Computed values

Task: estimate the DD-r²SCAN result for the V_O-Mg_Si complex in quartz (silicon dioxide) [P3221, #154] (net spin 0 μB at charge +2 and 1 μB at charge +1, in a metastable form at charge +1) (remark: it has rearranged away from the named sites; a lower electronic state was found; an unsure charge correction; such values missed their lab check).
Answer: structural relaxation energy of the q = +2 state from the atomic positions of the q = +1 state 4.72 eV and structural relaxation energy of the q = +1 state from the atomic positions of the q = +2 state 5.46 eV

Task: estimate the HISS result for N on O's site in ZrSiO4 [I41/amd] (net spin 0 μB at charge +5 and 1 μB at charge +4, in a metastable form at charge +4) (remark: it has rearranged away from the named sites; the same atoms are lower as another defect; an unsure charge correction; such values missed their lab check).
Answer: structural relaxation energy of the q = +5 state from the atomic positions of the q = +4 state 3.91 eV and structural relaxation energy of the q = +4 state from the atomic positions of the q = +5 state 0.61 eV

Task: estimate the HISS result for the Mg_Al defect in aluminium nitride (net spin 1 μB at charge 0 and 0 μB at charge -1) (remark: such values missed their lab check).
Answer: structural relaxation energy of the q = 0 state from the atomic positions of the q = -1 state 0.84 eV, Huang–Rhys factor S for relaxation in charge state 0 from the geometry of charge state -1 14, 1D effective phonon energy ħΩ, charge 0, 0/-1 CCD 55 meV, structural relaxation energy of the q = -1 state from the atomic positions of the q = 0 state 1.02 eV, Huang–Rhys factor S for relaxation in charge state -1 from the geometry of charge state 0 14 and 1D effective phonon energy ħΩ, charge -1, 0/-1 CCD 65 meV

Task: estimate the HISS result for the H_i-W_Hf complex in ordered Hf0.5Zr0.5O2 [Pc, #7] (net spin 2 μB at charge +1 and 1 μB at charge 0, in a metastable form at charge 0) (remark: such values missed their lab check).
Answer: structural relaxation energy of the q = +1 state from the atomic positions of the q = 0 state 1.31 eV, Huang–Rhys factor S for relaxation in charge state +1 from the geometry of charge state 0 36, 1D effective phonon energy ħΩ, charge +1, +1/0 CCD 32 meV, structural relaxation energy of the q = 0 state from the atomic positions of the q = +1 state 0.88 eV, Huang–Rhys factor S for relaxation in charge state 0 from the geometry of charge state +1 28 and 1D effective phonon energy ħΩ, charge 0, +1/0 CCD 24 meV

Q: What does HISS give for the H_i-As_Ga complex in gallium(III) arsenide (net spin 1 μB at charge 0 and 0 μB at charge -1) (remark: one charge is never the lowest (negative U); such values missed their lab check)?
A: The structural relaxation energy of the q = 0 state from the atomic positions of the q = -1 state is 0.12 eV, the Huang–Rhys factor S for relaxation in charge state 0 from the geometry of charge state -1 is 5.7, the 1D effective phonon energy ħΩ, charge 0, 0/-1 CCD is 20 meV, the structural relaxation energy of the q = -1 state from the atomic positions of the q = 0 state is 0.13 eV, the Huang–Rhys factor S for relaxation in charge state -1 from the geometry of charge state 0 is 5.8 and the 1D effective phonon energy ħΩ, charge -1, 0/-1 CCD is 21 meV.

Task: estimate the DD-r²SCAN result for the Ni_Ga defect in gallium(III) phosphide (net spin 2 μB at charge -1 and 1 μB at charge -2) (remark: such values missed their lab check).
Answer: structural relaxation energy of the q = -1 state from the atomic positions of the q = -2 state 0.18 eV, Huang–Rhys factor S for relaxation in charge state -1 from the geometry of charge state -2 8.7, 1D effective phonon energy ħΩ, charge -1, -1/-2 CCD 19 meV, structural relaxation energy of the q = -2 state from the atomic positions of the q = -1 state 0.17 eV, Huang–Rhys factor S for relaxation in charge state -2 from the geometry of charge state -1 8.3 and 1D effective phonon energy ħΩ, charge -2, -1/-2 CCD 18 meV

Task: estimate the HISS result for the H_i-C_O complex in α-aluminium oxide (net spin 1 μB at charge +2 and 0 μB at charge +1, in a metastable form at charge +2) (remark: one charge is never the lowest (negative U); such values missed their lab check).
Answer: structural relaxation energy of the q = +2 state from the atomic positions of the q = +1 state 1.86 eV, Huang–Rhys factor S for relaxation in charge state +2 from the geometry of charge state +1 27, 1D effective phonon energy ħΩ, charge +2, +2/+1 CCD 64 meV, structural relaxation energy of the q = +1 state from the atomic positions of the q = +2 state 2.14 eV, Huang–Rhys factor S for relaxation in charge state +1 from the geometry of charge state +2 29 and 1D effective phonon energy ħΩ, charge +1, +2/+1 CCD 69 meV

Q: What does DD-r²SCAN give for the Cu_Sn defect in tetragonal rutile stannic oxide (net spin 3 μB at charge 0 and 2 μB at charge -1) (remark: the spin is unsure; such values missed their lab check)?
A: The structural relaxation energy of the q = 0 state from the atomic positions of the q = -1 state is 1.10 eV, the Huang–Rhys factor S for relaxation in charge state 0 from the geometry of charge state -1 is 31, the 1D effective phonon energy ħΩ, charge 0, 0/-1 CCD is 30 meV, the structural relaxation energy of the q = -1 state from the atomic positions of the q = 0 state is 1.21 eV, the Huang–Rhys factor S for relaxation in charge state -1 from the geometry of charge state 0 is 31 and the 1D effective phonon energy ħΩ, charge -1, 0/-1 CCD is 34 meV.

Q: What does HISS give for Si on Hf's site next to a vacancy of O in monoclinic HfO2 [P21/c] (on the O site with 3 Hf neighbours at a mean 2.08 Å, net spin 0 μB at charge -2 and 1 μB at charge -3, in a metastable form at charge -3) (remark: a lower electronic state was found; it has rearranged away from the named sites; one charge is never the lowest (negative U); such values missed their lab check)?
A: The structural relaxation energy of the q = -2 state from the atomic positions of the q = -3 state is 1.20 eV, the Huang–Rhys factor S for relaxation in charge state -2 from the geometry of charge state -3 is 49, the 1D effective phonon energy ħΩ, charge -2, -2/-3 CCD is 20 meV, the structural relaxation energy of the q = -3 state from the atomic positions of the q = -2 state is 0.95 eV, the Huang–Rhys factor S for relaxation in charge state -3 from the geometry of charge state -2 is 39 and the 1D effective phonon energy ħΩ, charge -3, -2/-3 CCD is 19 meV.

Task: estimate the r2SCAN meta-GGA result for the Zn_Si-In_Si complex in elemental silicon (net spin 1 μB at charge 0 and 0 μB at charge -1) (remark: depends on the cell's size; such values missed their lab check).
Answer: structural relaxation energy of the q = 0 state from the atomic positions of the q = -1 state 0.02 eV, Huang–Rhys factor S for relaxation in charge state 0 from the geometry of charge state -1 0.59, 1D effective phonon energy ħΩ, charge 0, 0/-1 CCD 26 meV, structural relaxation energy of the q = -1 state from the atomic positions of the q = 0 state 0.02 eV, Huang–Rhys factor S for relaxation in charge state -1 from the geometry of charge state 0 0.65 and 1D effective phonon energy ħΩ, charge -1, 0/-1 CCD 28 meV

Task: estimate the r2SCAN meta-GGA result for the Mn_Ti defect in rutile titania [P42/mnm, #136] (net spin 4 μB at charge -1 and 5 μB at charge -2) (remark: depends on the cell's size; from an extrapolated curve; such values missed their lab check).
Answer: structural relaxation energy of the q = -2 state from the atomic positions of the q = -1 state 0.83 eV and Huang–Rhys factor S for relaxation in charge state -2 from the geometry of charge state -1 18

Q: What does HSE06 hybrid DFT give for P on Si's site next to a vacancy of Si in zinc-blende SiGe [F-43m] (an ordered alloy, net spin 1 μB at charge 0 and 2 μB at charge -1) (remark: the spin is unsure; the same atoms are lower as another defect; such values missed their lab check)?
A: The structural relaxation energy of the q = 0 state from the atomic positions of the q = -1 state is 0.11 eV, the Huang–Rhys factor S for relaxation in charge state 0 from the geometry of charge state -1 is 11, the 1D effective phonon energy ħΩ, charge 0, 0/-1 CCD is 9 meV, the structural relaxation energy of the q = -1 state from the atomic positions of the q = 0 state is 0.15 eV, the Huang–Rhys factor S for relaxation in charge state -1 from the geometry of charge state 0 is 16 and the 1D effective phonon energy ħΩ, charge -1, 0/-1 CCD is 9 meV.

Task: estimate the DD-r²SCAN result for the V_N-Ti_Si complex in beta-trisilicon tetranitride [P63/m, #176] (on the N site with 3 Si neighbours at a mean 1.73 Å, net spin 1 μB at charge 0 and 0 μB at charge -1) (remark: such values missed their lab check).
Answer: structural relaxation energy of the q = 0 state from the atomic positions of the q = -1 state 0.90 eV, Huang–Rhys factor S for relaxation in charge state 0 from the geometry of charge state -1 18, 1D effective phonon energy ħΩ, charge 0, 0/-1 CCD 42 meV, structural relaxation energy of the q = -1 state from the atomic positions of the q = 0 state 0.97 eV, Huang–Rhys factor S for relaxation in charge state -1 from the geometry of charge state 0 18 and 1D effective phonon energy ħΩ, charge -1, 0/-1 CCD 48 meV

Q: What does r2SCAN meta-GGA give for Al on Zn's site next to interstitial O in InGaZnO4 [P2/m] (with its cations ordered, net spin 1 μB at charge 0 and 0 μB at charge -1) (remark: one charge is never the lowest (negative U); such values missed their lab check)?
A: The structural relaxation energy of the q = 0 state from the atomic positions of the q = -1 state is 0.92 eV, the Huang–Rhys factor S for relaxation in charge state 0 from the geometry of charge state -1 is 33, the 1D effective phonon energy ħΩ, charge 0, 0/-1 CCD is 23 meV, the structural relaxation energy of the q = -1 state from the atomic positions of the q = 0 state is 1.40 eV, the Huang–Rhys factor S for relaxation in charge state -1 from the geometry of charge state 0 is 51 and the 1D effective phonon energy ħΩ, charge -1, 0/-1 CCD is 24 meV.

Q: What does DD-r²SCAN give for a vacancy of C next to interstitial H in C [Fd-3m] (net spin 1 μB at charge 0 and 2 μB at charge -1) (remark: may be a broken-symmetry spin state; such values missed their lab check)?
A: The structural relaxation energy of the q = 0 state from the atomic positions of the q = -1 state is 0.12 eV, the Huang–Rhys factor S for relaxation in charge state 0 from the geometry of charge state -1 is 1.4, the 1D effective phonon energy ħΩ, charge 0, 0/-1 CCD is 86 meV, the structural relaxation energy of the q = -1 state from the atomic positions of the q = 0 state is 0.12 eV, the Huang–Rhys factor S for relaxation in charge state -1 from the geometry of charge state 0 is 1.4 and the 1D effective phonon energy ħΩ, charge -1, 0/-1 CCD is 84 meV.

Q: What does DD-r²SCAN give for the N_O defect in m-zirconium oxide (on the O site with 3 Zr neighbours at a mean 2.09 Å, net spin 0 μB at charge +3 and 1 μB at charge +2, in a metastable form at charge +2) (remark: one charge is never the lowest (negative U); the spin is unsure; a lower electronic state was found; such values missed their lab check)?
A: The structural relaxation energy of the q = +3 state from the atomic positions of the q = +2 state is 2.00 eV and the structural relaxation energy of the q = +2 state from the atomic positions of the q = +3 state is 3.78 eV.